Computed values

With ωB97X-D3(BJ), we obtain for the transition state of the gas-phase addition MoO2F2 + Si2H6 → MoO(SiH3O)(SiH3)F2 (singlet path) a Si-Si distance (breaking bond) of 2.62 Å, a Si-Si Mayer bond order (breaking bond) of 0.52, a Mo-Si distance (forming bond) of 2.73 Å, a Mo-Si Mayer bond order (forming bond) of 0.56, a Si-O distance (forming bond) of 1.99 Å and a Si-O Mayer bond order (forming bond) of 0.51.

Calculations on N/F-substituted BaTiO₃ in the perovskite structure (1 O-site N and 1 O-site F per 8 f.u.) (lowest-energy config. found, stress = 0, SG Cm, pseudocubic a ≤ b ≤ c) with DFT (PBEsol) (remark: the same calculation in r2SCAN+rVV10 missed its lab check; the cell is polar, so this may be a frozen ferroelectric's response) yield a soft-mode frequency along a of 93 cm-1, a soft-mode frequency along b of 93 cm-1, a soft-mode frequency along c of 156 cm-1, a soft-mode share of the ionic permittivity along a of 0.17, a soft-mode share of the ionic permittivity along b of 0.17 and a soft-mode share of the ionic permittivity along c of 0.11.

With DFT (r2SCAN), we obtain for an H-occupied O vacancy in amorphous In-Ga oxide with In:Ga = 1:1 (charge state 0, H bonded to Ga (1.60 Å), closest O 2.67 Å away from H) (remark: a learned potential made the glass) a Bader charge of H of -0.44 e.

With transition-state theory on rev-vdW-DF2//r²SCAN+rVV10, we obtain for the reaction [C5H7O2]* + MoCl5 → Cl* + [C5H7O2]MoCl4* at a full inhibitor layer of acetylacetone (enol) (bound by Hacac → C5H7O2* + ½ H2; 3.3 per nm²) on bare Mo(110) (1.54 nm² cell, gas at 10 Pa) (remark: not checked against measurements; each molecule is taken to wait as the bound ion; from a constrained structure, not a true saddle; the adsorbed precursor is ionized, so this holds only at about one per cell; with estimated vibrations) a Arrhenius activation energy of the reaction from the adsorbed state (400 °C) of 1.44 eV, a log10 of the rate constant of the reaction from the adsorbed state in s⁻¹ (400 °C) of 1.2 and a log10 of the forward rate per site in s⁻¹, ignoring the reverse reaction (400 °C) of -1.6.

With r²SCAN with semicore states, we obtain for an O atom (bonded to 3 In at 2.10 to 2.15 Å) in amorphous In-Ga-Zn oxide (In:Ga:Zn = 3:2:1) (defect-free, quenched sample 2) (remark: such values missed their lab check; a learned potential made the glass) a quadrupole coupling C_Q of ¹⁷O of 4.60 MHz.

Calculations on C-doped Σ5 (001) twist grain boundary in fcc Rh (most stable interstitial site, solute coverage of 1 atom per 0.72 nm²) with DFT (r2SCAN) (remark: this method missed its lab check) yield a segregation energy from an interstitial site in bulk Rh (negative if bound) of -0.58 eV.

Calculations on an In dopant on a Mg site in normal spinel magnesium aluminate with DFT (r2SCAN) yield a distance from the In atom to its nearest neighbour, O (charge +1) of 2.01 Å, a displacement of the In atom from the lattice site (charge +1) of 0.00 Å, a distance from the In atom to its nearest neighbour, O (charge 0) of 2.08 Å and a displacement of the In atom from the lattice site (charge 0) of 0.00 Å.

With a collision-limit estimate on CCSD(T)//PBE0-D3(BJ), we obtain for the gas-phase reaction Li(allyl) → Li + allyl (remark: not checked against measurements; the program warned about an electronic state) a log10 of an upper bound on the high-pressure rate constant in s⁻¹ (200 °C) of -6.9, a log10 of an upper bound on the high-pressure rate constant in s⁻¹ (300 °C) of -2.9 and a log10 of an upper bound on the high-pressure rate constant in s⁻¹ (400 °C) of 0.0.

With PBEsol on r²SCAN geometries, we obtain for the shifted antiphase boundary on (110) in InAs in F-43m (after sliding sideways from the ideal structure) (remark: not checked against measurements) a fault energy of 474 mJ/m².

With PBE0-D3(BJ), we obtain for the gas-phase reaction SiH2(NMe2)2 + NH3 → SiH(NH2)(NMe2)2 + H2 (remark: not checked against measurements; the barrier from the reactants' complex may be much higher) an activation enthalpy at 298 K (one step, from separated reactants) of 126.8 kJ/mol and an activation entropy at 298 K and 1 bar (one step, from separated reactants) of -165 J/(mol K).

Calculations on (cyclopentadienyl)tris(dimethylamido)hafnium adsorbed on a full inhibitor layer of (dimethylamino)trimethylsilane (bound by SiMe3(NMe2) + H* → SiC3H9* + C2H7N; 2.5 per nm²) on a-HfO₂ slab with 6.7 surface OH per nm² (A = 1.19 nm² per cell) with HSE06-D3(BJ)//r²SCAN+rVV10 (remark: not checked against measurements; one patch of a glass that a learned potential made) yield a molecular adsorption energy (negative if bound) of -0.96 eV.

Calculations on the gas-phase dissociative electron attachment e⁻ + Rh(OH)3 → Rh(OH)2⁻ + OH with CCSD(T)//ωB97X-D3(BJ) (remark: not checked against measurements; some of this molecule's thresholds have a large triples correction) yield a thermochemical threshold energy at 0 K of 0.77 eV.

Calculations on the third transition state in the aqueous cleavage of the Al-O bond of Al(OH)2(H2O)-OAl(OH)2(H2O) (a cluster model of Al2O3) by oxalic acid (3 further explicit waters, etchant at 1 mol/L, a path on which the metal first binds the new group; at this point: Al-O breaks) with ωB97M-V/SMD//B3LYP-D4 yield a Al-O Wiberg bond order (bond to the leaving group) of 0.10, an intrinsic atomic orbital charge on the central Al of 1.54 e and an intrinsic atomic orbital charge on the leaving O of -0.90 e.

Calculations on decomposition of adsorbed Al(CH₃)₂F to adsorbed Al(CH₃)F and adsorbed CH₃ on the Ru(0001) surface with rev-vdW-DF2 (remark: this method missed its lab check; no saddle, as the path falls straight to the products; a reactant or product has no intact minimum) yield an energy of the proposed path's top relative to the gas-phase reactant of -2.10 eV.

Calculations on gaseous SnCl2(NSi2H6) (name: dichloro(disilylamido)tin) with ωB97M-V//ωB97X-D3(BJ) (remark: not checked against measurements) yield an adiabatic ionization energy of 7.91 eV.

Calculations on a vacancy of N in wurtzite GaN in P63mc (charge +2, spin 1/2, about C3v symmetry, nucleus: Ga with 3 N at 1.88 Å, 3.58 Å from the atom with the most spin) with DD-PBE0 on HSE06 geometries (remark: this charge is never the stable one; rough, as it's sensitive to the k-mesh; the isotropic part lacks core polarization) yield an isotropic ⁶⁹Ga hyperfine coupling a of -10.6 MHz and an axial ⁶⁹Ga hyperfine coupling b (A∥ = a + 2b) of 18.2 MHz.

With r²SCAN+rVV10, we obtain for the etch step NF3(g) → 2 F (each on 3 Co) + NF (on 3 Co) (NF3 breaking its N-F bond) on uncovered Co(0001) surface (surface area of 0.84 nm² per cell) (remark: not checked against measurements) an activation barrier (from the adsorbed state) of 0.03 eV, a transition-state energy (relative to the separated reactants) of -0.37 eV, a reverse barrier of 6.26 eV and an overall barrier (largest rise from any state to a later one) of 0.03 eV.

Calculations on an H atom (neighbours Ga at 1.70 Å (which has 3 O), Zn at 1.70 Å (3 O); nearest O at 2.61 and 2.76 Å) at an O vacancy holding one H (charge 0; as H on metal; the missing O was bonded to 2 Ga and 2 Zn; nearest metals Zn at 1.9 Å, Ga at 2.1 Å, Ga at 2.1 Å, Zn at 2.3 Å and Zn at 3.2 Å) in amorphous Ga-Zn oxide (Ga:Zn = 1:1) with LAK on r²SCAN geometries (remark: a learned potential made the glass; this form is never the stable one in HSE06) yield a net s spin on the atom (in its PAW sphere) of 0.007 electrons.

With HSE06 on r²SCAN geometries, we obtain for an O atom (bonded to 1 In, 1 Ga and 1 Zn at 1.88 to 2.11 Å) in amorphous In-Ga-Zn oxide (In:Ga:Zn = 4:2:3) (defect-free, quenched sample 3) (remark: such values missed their lab check; a learned potential made the glass; the sign means little, as η is near 1) a quadrupole coupling C_Q of ¹⁷O of 4.30 MHz.

Calculations on the reaction O-H* + MoOCl4 → O-MoOCl3* + HCl at a full inhibitor layer of trimethoxy(propyl)silane (bound by Si(nPr)(OMe)3 + H* → SiC5H13O2* + CH4O; 2.8 per nm²), less one molecule per cell, on a-SiO₂ slab with 4.1 surface OH per nm² (1.45 nm² surface unit cell, gas-phase pressure of 10 Pa) with transition-state theory on r²SCAN+rVV10 (remark: not checked against measurements; one patch of a glass that a learned potential made; the slab has a lower form; with estimated vibrations) yield a log10 of the rate constant of desorption of the gaseous product in s⁻¹ (400 °C) of 10.8 and a log10 of the reaction probability per collision (400 °C) of -3.2.

With LDA on r²SCAN geometries, we obtain for glide on (0001) with slip vector 1/3[21̄1̄0] in SiC (silicon carbide) in P6₃mc, #186 (4H polytype, slip on the shuffle plane, 3% out-of-plane tension, enthalpy at the corresponding fixed normal stress) (remark: not checked against measurements) a unstable stacking fault energy (relaxed only along the normal) of 3825 mJ/m².

With HSE06-D3//r²SCAN+rVV10, we obtain for SiH3(NMe2) adsorbed on hydroxylated anatase TiO2(001), with 4.7 terminal OH per nm² (adsorbed without dissociation, 0.78/nm²) (remark: not checked against measurements; the real surface's reconstruction is left out) an adsorption energy (negative if bound) of -1.09 eV.

With ωB97M-V/SMD//B3LYP-D4, we obtain for H₃PO₄ attack on a Si(OSiH₃)F₂-OSiH₃ cluster representing SiO₂ with Si–O bond rupture in aqueous medium (associative pathway, 3 additional explicit waters, etchant concentration 1 mol/L) (remark: this method missed its lab check; in ωB97M-V/SMD it lies below a neighboring minimum, so is no barrier from that side) a Gibbs energy of the first transition state relative to the separated reactants (Si-O forms, 25 °C) of 24.5 kJ/mol and a Gibbs energy of the second transition state relative to the separated reactants (2 H transfers, 25 °C) of 53.2 kJ/mol.

With DFT (r2SCAN), we obtain for Gd,Si-codoped polar orthorhombic (Pca2_1) HfO₂ with Gd on 6.25% and Si on 3.12% of the cation sites and compensating vacancies on 1.56% of the O sites (stress-free, one SQS (Hf₂₉Gd₂SiO₆₃), homogeneous switching, polar layers become spacers and spacers become polar) (remark: not checked against measurements; includes an atom's hop to another site) an energy of the reversed state relative to the start, with the dopants left in place of 22.0 meV per formula unit and a spontaneous polarization (half the charge switched along c) of 42.2 μC/cm².